Simulation summary

1. Zr4PdAu in P4/mmm, neutral Au-on-Zr antisite (14-fold site), 24-atom cell: HISS D(E) averaged from about 0.4 eV below to about 0.4 eV above EF 0.614 states/eV per atom
2. rhombohedral ordered Sn0.8Ge0.2Te in R-3m, (11-20)-oriented surface, 8.8 Å film: DFT-PBEsol theoretical VBM–CBM gap 0.4 eV
3. monoclinic ordered Cd0.6Zn0.4Te0.2Se0.8 in Cm: PET-MAD-S 1.6 (machine-learned potential) incompressibility 49 GPa
4. TaO2F in Imma, Nb substituting for Ta, 1 in 8: GAM (remark: doubtful: it includes the strain energy of another functional's geometry) ΔE_sub 0.6 eV
5. AgCuAl3 in P-3m1: DFT (r2SCAN) lattice constant a 4.221 Å, unit-cell edge length c 10.44 Å, crystal density 5.204 g cm⁻³, mean distance to the closest neighbouring atom 2.510 Å, shortest interatomic distance d_min 2.436 Å
6. CdHg2Te3 in Cc, (010) surface, 6.9 Å film: hybrid DFT (HSE06) theoretical minimum vertical band gap 1.618 eV
7. HfIrIn in P-62m: DFT (r2SCAN) D(E) averaged from about 0.4 eV below to about 0.4 eV above EF 0.370 states/eV per atom
8. hexagonal Nb3S4 in P6_3/m, Br_S defect (6-fold site), 6.25% Br: DFT (r2SCAN) D(E) averaged from about 0.4 eV below to about 0.4 eV above EF 0.398 states/eV per atom
9. MnAu8Cu2, (110) film, about 8 Å thick (on the ordered crystal's own axes): PBEsol+DMFT theoretical VBM–CBM gap 0.0 eV
10. tetragonal Ba9Ga4 in I4/m, (101)-oriented surface, 10.4 Å film: hybrid DFT (HSE06) theoretical VBM–CBM gap 0.0 eV
11. orthorhombic ordered VZn1.5Hg0.5Ga in Fmmm: DFT-PBEsol atomic volume 14 A^3/atom
12. orthorhombic Ge5Si4C in Imm2, Al_Si defect (site 1 of 4), 1 in 20: DFT-PBEsol D(E) averaged from about 0.4 eV below to about 0.4 eV above EF 0.109 states/eV per atom
13. monoclinic SrAgVO4 in P2_1/m: DSH theoretical largest spacing between adjacent energy levels near the Fermi level 5.468 eV, theoretical HOMO-LUMO gap 5.468 eV
14. cubic Fr2SiCl6 in Fm-3m, S_Cl defect, 1 in 24: r²SCAN0 theoretical HOMO-LUMO gap 2.971 eV, total spin moment ms of the cell 1 μB, max. atomic spin moment ms 0.532 μB
15. cubic AgBC4P4 in P-43m: MVS mh* (harmonic average over directions) 1.341 m_0
16. SrAgIn2Sn in I4mm, (100) surface, 9.2 Å film: WC WF 3.8 eV
17. NiCdF6 in R-3, neutral Ni interstitial, 32-atom cell: MS2 total spin moment ms of the cell 4 μB, max. atomic spin moment ms 1.681 μB
18. Cd2ZnSeTe2 in Cm, (010) surface, 6.6 Å film: HSE03 VBM depth below vacuum 5.8 eV
19. cubic Sc4Si3 in I-43d: BLYP D(E) averaged from about 0.4 eV below to about 0.4 eV above EF 0.534 states/eV per atom
20. infinite-layer BaCuO2, Se_O defect, 1 in 16: optB88-vdW (remark: doubtful: it includes the strain energy of another functional's geometry) ΔE_sub 3.6 eV
21. tetragonal SrCo2N2 in I4/mcm: DFT (r2SCAN) lattice constant a 6.000 Å, unit-cell edge length c 8.312 Å, crystal density 5.183 g cm⁻³, mean distance to the closest neighbouring atom 1.993 Å, shortest interatomic distance d_min 1.726 Å
22. monoclinic Ti3VC2N2 in Cm, neutral B_i defect, 32-atom cell: TM D(E) averaged from about 0.4 eV below to about 0.4 eV above EF 0.376 states/eV per atom
23. orthorhombic MgInGaO4 in Imma, Zn_In defect, 1 in 4: DFT (r2SCAN) lattice constant a 6.017 Å, lattice parameter b 6.090 Å, unit-cell edge length c 8.478 Å, mean distance between the dopant and its 6 nearest neighbours 2.077 Å, per-atom volume change ΔV/V0 -2.039 %
24. BaPtZn in P-6m2, (11-20) surface, 4.4 Å film: DFT (r2SCAN) mean distance to the closest neighbouring atom 2.701 Å, separation of the film's two opposite outermost atomic planes 3.096 Å, shortest interatomic distance d_min 2.462 Å
25. tetragonal LaNi2SnP in P4/nmm, (100)-oriented surface, 8.5 Å film: DFT (LDA) theoretical VBM–CBM gap 0.0 eV
26. triclinic HfZr2MoC4 in P-1, Ge_C defect (next to 2 Hf, 1 Mo and 3 Zr), 1 in 16: DFT (r2SCAN) lattice constant a 3.291 Å, lattice parameter b 5.698 Å, unit-cell edge length c 5.686 Å, mean distance between the dopant and its 6 nearest neighbours 2.507 Å, per-atom volume change ΔV/V0 3.810 %
27. Fe4Ni5 in I4/mmm: hybrid DFT (HSE06) theoretical VBM–CBM gap 0.0 eV
28. tetragonal Fe6IrPtAl8 in I4/mmm: BEEF-vdW D(E) averaged from about 0.4 eV below to about 0.4 eV above EF 0.822 states/eV per atom, spin polarisation in the vicinity of the Fermi level -46.77 %, max. atomic spin moment ms 0.723 μB
29. tetragonal ScTi4In5 in P4/mmm: DFT (r2SCAN) (remark: doubtful) D(E) averaged from about 0.2 eV below to about 0.2 eV above EF 0.688 states/eV per atom, spin polarisation in the vicinity of the Fermi level -11.00 %, max. atomic spin moment ms 0.523 μB
30. LuSc3H4O4Se4 in Cm: MACE-MPA-0+D3(BJ) (machine-learned potential) transverse wave speed cT in a polycrystalline solid 2.535 km/s, θD from the mean sound velocity 347.8 K
31. orthorhombic VW4Si10 in Fmmm: PET-OMat-S (machine-learned potential) formation enthalpy -0.4 eV atom⁻¹
32. CaTiSb2 in R-3m, Nb substituting for Ti, 1 in 7: BEEF-vdW (remark: doubtful: it includes the strain energy of another functional's geometry) ΔE_sub 1.0 eV